Calculated properties

| Formula | Space group | Theory | Result |
|---|---|---|---|
| NbMnAs2 | Pnma | r2SCAN | mean Bader charge (Nb) 1.22 e; mean Bader charge (Mn) 0.69 e; mean Bader charge (As) -0.95 e |
| LaBi4Fe5O15 | P1 | r2SCAN+U | mean Bader charge (La) 2.18 e; mean Bader charge (Bi) 1.95 e; mean Bader charge (Fe) 1.89 e; mean Bader charge (O) -1.29 e |
| VWMo2 | P4/mmm | r2SCAN | mean Bader charge (V) 0.77 e; mean Bader charge (W) -0.27 e; mean Bader charge (Mo) -0.25 e |
| Fe5 Ga1 Pt6 | Immm, no. 71 | r2SCAN | mean Bader charge (Fe) 0.79 e; mean Bader charge (Pt) -0.79 e; mean Bader charge (Ga) 0.80 e |
| β1-NdMg3 | - | r2SCAN | mean Bader charge (Nd) 0.51 e; mean Bader charge (Mg) -0.17 e |
| Hf1 La1 Zn17 | R3m, no. 160 | r2SCAN | mean Bader charge (La) 1.35 e; mean Bader charge (Hf) 1.46 e; mean Bader charge (Zn) -0.16 e |
| Au1 La4 P1 Te2 | P2/m, no. 10 | r2SCAN+rVV10 | mean Bader charge (La) 1.57 e; mean Bader charge (Au) -1.71 e; mean Bader charge (P) -1.87 e; mean Bader charge (Te) -1.35 e |
| Al3 Cr2 | P4132, no. 213 | r2SCAN | mean Bader charge (Cr) -0.39 e; mean Bader charge (Al) 0.26 e |
| B2 In1 Ir5 Sc2 | P4/mbm, no. 127 | r2SCAN | mean Bader charge (Sc) 1.70 e; mean Bader charge (Ir) -0.87 e; mean Bader charge (In) 0.71 e; mean Bader charge (B) 0.11 e |
| La2Pt2Au | P4/mbm | r2SCAN | mean Bader charge (La) 1.61 e; mean Bader charge (Pt) -1.22 e; mean Bader charge (Au) -0.76 e |
| Co2 S2 Sc7 | Imm2, no. 44 | r2SCAN | mean Bader charge (Sc) 1.29 e; mean Bader charge (Co) -2.84 e; mean Bader charge (S) -1.67 e |
| C4H10Cl4MoO2 | Cc, no. 9 | r2SCAN+rVV10 | mean Bader charge (Mo) 2.01 e; mean Bader charge (H) 0.08 e; mean Bader charge (C) 0.40 e; mean Bader charge (O) -1.11 e; mean Bader charge (Cl) -0.55 e |
| O7 S3 Si2 Tm4 | I41/amd, no. 141 | r2SCAN | mean Bader charge (Tm) 2.16 e; mean Bader charge (Si) 3.32 e; mean Bader charge (O) -1.61 e; mean Bader charge (S) -1.33 e |
| Fe7 Ir1 | I4/mmm, no. 139 | r2SCAN | mean Bader charge (Fe) 0.18 e; mean Bader charge (Ir) -1.25 e |
| ScMn6P4 | P-6m2 | r2SCAN | mean Bader charge (Sc) 1.61 e; mean Bader charge (Mn) 0.58 e; mean Bader charge (P) -1.27 e |
| Cr1 Cs1 Na2 O4 | I-42m, no. 121 | r2SCAN+U | mean Bader charge (Cs) 0.84 e; mean Bader charge (Na) 0.88 e; mean Bader charge (Cr) 2.07 e; mean Bader charge (O) -1.17 e |
| C14H9F3N4O | P-1, no. 2 | r2SCAN+rVV10 | mean Bader charge (C) 0.37 e; mean Bader charge (H) 0.13 e; mean Bader charge (O) -1.25 e; mean Bader charge (N) -0.78 e; mean Bader charge (F) -0.68 e |
| Al1 K3 P2 | P-1, no. 2 | r2SCAN+rVV10 | mean Bader charge (K) 0.75 e; mean Bader charge (Al) 2.02 e; mean Bader charge (P) -2.14 e |
| F1 H6 Na1 O6 Te1 | R3, no. 146 | r2SCAN+rVV10 | mean Bader charge (Na) 0.90 e; mean Bader charge (H) 0.66 e; mean Bader charge (Te) 3.49 e; mean Bader charge (O) -1.26 e; mean Bader charge (F) -0.80 e |
| RbKCd2Br6 | C2/c | r2SCAN+rVV10 | mean Bader charge (Rb) 0.83 e; mean Bader charge (K) 0.85 e; mean Bader charge (Cd) 1.07 e; mean Bader charge (Br) -0.64 e |
| Hg3 S4 Tl2 | C2/c, no. 15 | r2SCAN+rVV10 | mean Bader charge (Tl) 0.59 e; mean Bader charge (Hg) 0.52 e; mean Bader charge (S) -0.68 e |
| C6H20N4Si | P-1 | r2SCAN+rVV10 | mean Bader charge (N) -0.98 e; mean Bader charge (H) 0.05 e; mean Bader charge (Si) 3.09 e; mean Bader charge (C) -0.04 e |
| Al4 Pd1 Rh5 | P4/mmm, no. 123 | r2SCAN | mean Bader charge (Rh) -1.68 e; mean Bader charge (Pd) -0.11 e; mean Bader charge (Al) 2.12 e |
| LaCu8Al4 | I4/mmm | r2SCAN | mean Bader charge (La) 1.43 e; mean Bader charge (Cu) -0.68 e; mean Bader charge (Al) 1.00 e |
| Cu4 Hf1 Zn4 | I4/mmm, no. 139 | r2SCAN | mean Bader charge (Hf) 1.53 e; mean Bader charge (Cu) -0.39 e; mean Bader charge (Zn) 0.01 e |
| C2 Mo1 Sc1 | P63/mmc, no. 194 | r2SCAN | mean Bader charge (Sc) 1.70 e; mean Bader charge (Mo) 1.47 e; mean Bader charge (C) -1.59 e |
| In1 Mg1 Zn10 | Pmmm, no. 47 | r2SCAN | mean Bader charge (Mg) 1.58 e; mean Bader charge (Zn) -0.18 e; mean Bader charge (In) 0.21 e |
| Cl3 In1 Na1 Rb1 | P21/m, no. 11 | r2SCAN+rVV10 | mean Bader charge (Rb) 0.86 e; mean Bader charge (Na) 0.88 e; mean Bader charge (In) 0.72 e; mean Bader charge (Cl) -0.82 e |
| Sc5Ni2PtIn2 | P4/mbm | r2SCAN | mean Bader charge (Sc) 1.47 e; mean Bader charge (Ni) -1.66 e; mean Bader charge (Pt) -2.33 e; mean Bader charge (In) -0.84 e |
| K2UHfN4 | P2/m | r2SCAN | mean Bader charge (K) 0.78 e; mean Bader charge (U) 2.49 e; mean Bader charge (Hf) 2.40 e; mean Bader charge (N) -1.61 e |
| Au2BiP2 | C2/m | r2SCAN | mean Bader charge (Au) -0.13 e; mean Bader charge (Bi) 0.56 e; mean Bader charge (P) -0.15 e |
| Ag3 Sn6 Sr2 | P-62m, no. 189 | r2SCAN | mean Bader charge (Sr) 1.41 e; mean Bader charge (Ag) -0.62 e; mean Bader charge (Sn) -0.16 e |